| formula | symmetry | theory | remark | highest optical phonon frequency at Γ [cm⁻¹] |
|---|---|---|---|---|
| ZnHg4S4Te | I-4 | hybrid DFT (HSE06) | without LO-TO splitting | 285 |